First-principles data

Cu2GaAlS4 (No. 82) was studied in Boltzmann equation in r2SCAN, where its off-diagonal share of the lattice thermal conductivity at 300 K from r2SCAN Boltzmann transport equals 1.43 %, its lattice thermal conductivity anisotropy ratio κ_max/κ_min at 300 K (BTE, r2SCAN) equals 1.05, its minimum principal component of κ_ph(300 K) from the BTE at the r²SCAN level equals 7.88 W/mK, its mean fractional phonon linewidth ⟨Γ/ω⟩ at T = 300 K from r²SCAN equals 2.6 % and its average lattice thermal conductivity at 300 K (r2SCAN) equals 8.17 W/mK.
Within Boltzmann equation in r2SCAN, Ba2ZnSe3 (No. 62) is found to have an off-diagonal share of the lattice thermal conductivity at 300 K from r2SCAN Boltzmann transport of 12.00 %, a lattice thermal conductivity anisotropy ratio κ_max/κ_min at 300 K (BTE, r2SCAN) of 1.91, a minimum principal component of κ_ph(300 K) from the BTE at the r²SCAN level of 0.93 W/mK, a mean relative spectral width of the phonon modes at 300 K from Boltzmann transport theory at the r²SCAN level of 2.10 % and an average lattice thermal conductivity at 300 K (r2SCAN) of 1.23 W/mK.
Within Boltzmann equation in r2SCAN+rVV10, diphosphorus triselenide (No. 14) (remark: relaxed again to a volume 10% larger than its try's) is found to have an off-diagonal share of the lattice thermal conductivity at 300 K from r2SCAN Boltzmann transport of 4.16 %, a lattice thermal conductivity anisotropy ratio κ_max/κ_min at 300 K (BTE, r2SCAN) of 7.09, a vdW-corrected r2SCAN phonon thermal conductivity κ_ph in the direction of poorest heat conduction at 300 K of 0.79 W/mK, an average frequency-normalised phonon broadening at 300 K from r2SCAN including dispersion interactions of 1.0 % and a κ_l,avg (300 K, phonon BTE, r2SCAN) of 2.93 W/mK.
Within Boltzmann equation in r2SCAN+rVV10, Al2GeTe (No. 122) is found to have an off-diagonal share of the lattice thermal conductivity at 300 K from r2SCAN Boltzmann transport of 0.67 %, a lattice thermal conductivity anisotropy ratio κ_max/κ_min at 300 K (BTE, r2SCAN) of 1.08, a minimum principal component of κ_ph(300 K) from the BTE at the r²SCAN level of 21.66 W/mK, a mean relative spectral width of the phonon modes at 300 K from Boltzmann transport theory at the r²SCAN level of 0.73 % and an average lattice thermal conductivity at 300 K (r2SCAN+rVV10) of 22.8 W/mK.